DFT results

rev-vdW-DF2 gives solid Bi(C5H9O)3 (C5H9O has SMILES CC(C)=CC[O-]) (molecules joined by long bonds, space group P21/c, 4 formula units per primitive cell) (remark: the crystal's bond lengths may be wrong, to judge by measurements) a mean distance between bonded bismuth and oxygen atoms of 2.242 Å, a shortest nonbonded O...O distance between molecules of 2.74 Å, a shortest non-bonded C...H distance between molecules of 2.72 Å, a shortest nonbonded H...H distance between molecules of 2.24 Å and a shortest non-bonded Bi...O distance between molecules of 2.47 Å.